DFT results

crystal	space group	system	functional	result
MnZrO3	R3c	-	r2SCAN+U	theoretical density 5.28 g/cm^3; energy above the convex hull of competing phases 28 meV per atom
cubic Laves phase ZrW2	-	(331) surface plane	DFT-r2SCAN	surface formation energy 3.26 J m-2